DFT results

Calculations on ThNI [P4/nmm] with DFT-HSE06 yield a calculated minimum direct band gap of 3.72 eV, a calculated band-gap energy (incl. SOC) of 3.43 eV and a calculated lowest direct bandgap including spin-orbit interaction of 3.43 eV.